At the rev-vdW-DF2 level, Pt<sub>2</sub>TiSe<sub>4</sub>Te<sub>2</sub> (Cm, no. 8) shows a computed band gap of 0.00 eV. According to sX-LDA, Zn<sub>2</sub>LaSrSi<sub>2</sub> (P-3m1, no. 164) (+1.5% equibiaxial strain in (0001)) has a computed band gap of 0.00 eV.